Calculated properties

## IrTiO4 (space group No. 65)
r²SCAN results
mean atomic volume: 11 Å^3/atom

## Co4Mn2YGe6 (space group No. 65)
r²SCAN results
mean atomic volume: 14 Å^3/atom